Computed values

According to transition-state theory on ωB97M-V//r²SCAN+rVV10, the reaction C7H8N* + H* → toluidine at a full inhibitor layer of p-toluidine (bound by toluidine + OH* → C7H8N* + H2O; 4.2 per nm²) on a-HfO2 (6.7 OH/nm²) (1.19 nm² surface unit cell) (remark: r2SCAN+rVV10 missed its lab check on layers' densities and losses; one patch of a glass that a learned potential made) has a Arrhenius activation energy of the forward reaction (250 °C) of 0.66 eV, a log10 of the rate constant of the forward reaction in s⁻¹ (250 °C) of 6.6, a log10 of the reverse rate constant in s⁻¹ (250 °C) of 10.0, a Arrhenius activation energy of desorption of the gaseous product (250 °C) of 1.30 eV and a log10 of the rate constant of desorption of the gaseous product in s⁻¹ (250 °C) of 6.5.
According to RPBE//r²SCAN+rVV10, the reaction Mo(CO)6 → Mo(CO)5* + CO* on W(110)-(2×1)-O (0.5 ML, threefold hollow sites) (1.13 nm² surface unit cell) (remark: r2SCAN+rVV10 missed its lab check on barriers; a bond of the adsorbed molecule is much longer than in the gas) has an activation barrier (from the adsorbed state) of 0.35 eV.
According to optB88-vdW//r²SCAN+rVV10, the reaction [C6H6N]* + Si(NCO)4 → NCO* + [C6H6N]Si(NCO)3 at a full inhibitor layer of aniline (bound by aniline → C6H6N* + ½ H2; 5.4 per nm²) on bare Cu(111) (1.48 nm² cell) (remark: not checked against measurements; a surface atom is drawn up, over an unknown barrier) has a reaction energy (from the separated reactants to the adsorbed products) of 0.32 eV.
According to rev-vdW-DF2//r²SCAN+rVV10, the reaction N-H* + HfCl4 → N-HfCl3* + HCl at a full inhibitor layer of butanethiol (bound by BuSH + NH2* → C4H9S* + NH3; 3.4 per nm²), less one molecule per cell, on Si(100)-(2×1), with one NH2 and one H on each dimer, and every NH2 on the same side of the row (1.18 nm² cell) (remark: not checked against measurements) has a reaction energy (from the separated reactants to the adsorbed products) of -0.04 eV and a reaction energy (from the separated reactants to the separated products) of 0.26 eV.